DFT results

* CoCuPd₈ (Cmmm), pressure: 6 GPa: EAM (force field) (remark: without LO-TO splitting) highest optical phonon frequency at Γ 249 cm^-1
* LiAu₂SbS₄ (I4̄): LDA (remark: without LO-TO splitting) highest optical phonon frequency at Γ 413 cm^-1
* ZnZrIrNi (F-43m): HSE06 (remark: without LO-TO splitting) highest optical phonon frequency at Γ 217 cm^-1
* YHfPt₄Ga₂ (P6̄m2): GGA-PBEsol (remark: without LO-TO splitting) highest optical phonon frequency at Γ 215 cm^-1
* Sc3AlSi2 (Immm), +3.38% shear strain between [100] and [010]: HSE06 (remark: without LO-TO splitting) highest optical phonon frequency at Γ 393 cm^-1
* chalcopyrite LGSe: r²SCAN (remark: without LO-TO splitting) highest optical phonon frequency at Γ 340 cm^-1
* AtCl3 (Cmc21), +1.8% shear strain between [100] and [001]: PET-MAD-S 1.6+D3(BJ) (machine-learned potential) (remark: doubtful: it relaxed to a cell whose proportions differ from the given one's by over 8%; without LO-TO splitting) highest optical phonon frequency at Γ 304 cm^-1
* PN₂F₅ (P1): PET-MAD-S 1.6+D3(BJ) (machine-learned potential) (remark: without LO-TO splitting) highest optical phonon frequency at Γ 2435 cm^-1